## monoclinic PdBi<sub>2</sub>F<sub>8</sub> in C2/m
r²SCAN+rVV10 results
mean Pd spin magnetic moment including the spin polarization it induces: 2 μ_B

## rhombohedral Cr<sub>3</sub>Hf<sub>2</sub>Si in R-3m
r²SCAN results
remark: With all its spins parallel, the crystal lies 4.5 meV per spin above this order in r2SCAN, which is far less than in the model. So its spins don't follow the model, and none of these values can be relied on
mean Cr spin magnetic moment including the spin polarization it induces: 0.77 μ_B

## triclinic C<sub>16</sub>H<sub>20</sub>CuN<sub>4</sub>O<sub>6</sub> in P-1
r²SCAN+rVV10 results
mean Cu spin magnetic moment including the spin polarization it induces: 1 μ_B

## orthorhombic FeBa<sub>2</sub>S<sub>3</sub> in Pnma
r²SCAN results
mean Fe spin magnetic moment including the spin polarization it induces: 3.94 μ_B

## cubic RuHfSr<sub>2</sub>O<sub>6</sub> in Fm-3m
r²SCAN results
mean Ru spin magnetic moment including the spin polarization it induces: 1.99 μ_B

## orthorhombic CrMn<sub>2</sub>NaF<sub>8</sub> in Cmmm
r²SCAN+U results
mean Mn spin magnetic moment including the spin polarization it induces: 5 μ_B
mean Cr spin magnetic moment including the spin polarization it induces: 3 μ_B

## HfTi4Sn in P6/mmm
r²SCAN results
remark: With all its spins parallel, the crystal lies 61 meV per spin above this order in r2SCAN, which is far less than in the model. So its spins don't follow the model, and none of these values can be relied on
mean Ti spin magnetic moment including the spin polarization it induces: 0.89 μ_B

## hcp Pd in P6<sub>3</sub>/mmc
r²SCAN results
mean Pd spin magnetic moment including the spin polarization it induces: 0.42 μ_B

## monoclinic GaCoTlF<sub>6</sub> in C2
r²SCAN+U results
mean Co spin magnetic moment including the spin polarization it induces: 3 μ_B

## hexagonal Ru<sub>3</sub>V in P6<sub>3</sub>/mmc
r²SCAN results
mean V spin magnetic moment including the spin polarization it induces: 0.31 μ_B

## MoCr2Ge in P42/mmc
r²SCAN results
remark: With all its spins parallel, the crystal lies 179 meV per spin above this order in r2SCAN, which is far less than in the model. So its spins don't follow the model, and none of these values can be relied on
mean Cr spin magnetic moment including the spin polarization it induces: 2.14 μ_B

## tetragonal AuPt<sub>9</sub>Rh<sub>2</sub> in P4/mmm
r²SCAN results
mean Rh spin magnetic moment including the spin polarization it induces: 1.24 μ_B

## trigonal IrMnAsO<sub>6</sub> in P-31c
r²SCAN results
mean Mn spin magnetic moment including the spin polarization it induces: 3 μ_B

## tetragonal CoSr<sub>2</sub>O<sub>2</sub>Br<sub>2</sub> in I4/mmm
r²SCAN results
mean Co spin magnetic moment including the spin polarization it induces: 2.85 μ_B

## monoclinic Ba2Cu(BO3)2 in C2/m
r²SCAN+U results
mean Cu spin magnetic moment including the spin polarization it induces: 1 μ_B

## orthorhombic TiMnRb<sub>2</sub>S<sub>4</sub> in Fddd
r²SCAN+rVV10 results
mean Mn spin magnetic moment including the spin polarization it induces: 5 μ_B

## triclinic Ni(NO<sub>3</sub>)<sub>2</sub>·6H<sub>2</sub>O in P-1
r²SCAN+U+rVV10 results
mean Ni spin magnetic moment including the spin polarization it induces: 2 μ_B

## tetragonal Mn<sub>2</sub>Ca<sub>3</sub>O<sub>7</sub> in I4/mmm
r²SCAN results
mean Mn spin magnetic moment including the spin polarization it induces: 2.93 μ_B

## orthorhombic Cu<sub>2</sub>Nd<sub>2</sub>O<sub>5</sub> in Pbam
r²SCAN results
mean Cu spin magnetic moment including the spin polarization it induces: 0.70 μ_B

## trigonal Eu<sub>2</sub>H<sub>3</sub>I in P-3m1
r²SCAN+U results
mean Eu spin magnetic moment including the spin polarization it induces: 6.99 μ_B

## FeCoGa2 in P4/mmm
r²SCAN results
remark: With all its spins parallel, the crystal lies 1.4 meV per spin above this order in r2SCAN, which is far less than in the model. So its spins don't follow the model, and none of these values can be relied on
mean Fe spin magnetic moment including the spin polarization it induces: 2.23 μ_B
mean Co spin magnetic moment including the spin polarization it induces: 0.72 μ_B

## trigonal CrPbKF<sub>6</sub> in P-31c
r²SCAN+U results
mean Cr spin magnetic moment including the spin polarization it induces: 3 μ_B

## tetragonal Al<sub>4</sub>FeY<sub>2</sub>Ge<sub>2</sub> in I4/mmm
r²SCAN results
mean Fe spin magnetic moment including the spin polarization it induces: 0.76 μ_B

## monoclinic W<sub>2</sub>CrYO<sub>8</sub> in P2/c
r²SCAN+U results
mean Cr spin magnetic moment including the spin polarization it induces: 3 μ_B
mean W spin magnetic moment including the spin polarization it induces: 1 μ_B